First-principles data

When ScGe [Cmcm] is calculated with TM, the near-Fermi-level density of states (DOS, window half-width ≈ 0.2 eV) is 0.476 states/eV per atom and the average band velocity magnitude at EF is 4.730 10⁵ m/s.
We ran PBEsol on tetragonal GaIr2Mg [P4/mmm] (+1.5% biaxial strain in the (100) plane, other dimensions held) and found that its near-Fermi-level density of states (DOS, window half-width ≈ 0.2 eV) is 0.311 states/eV per atom, its average band velocity magnitude at EF is 7.965 10⁵ m/s, its E_strained − E_unstrained is 9.014 meV atom⁻¹ and its average in-plane normal stress (+ tensile, − compressive) is 6.648 GPa.